{"compound": "chalcopyrite lithium selenoindate", "space_group": "I-42d", "method": "r2SCAN with spin-orbit coupling", "r²SCAN band gap including spin–orbit coupling [eV]": 2.03, "experiment": "LiInSe2 (Pna21): band gap 2.86 eV"}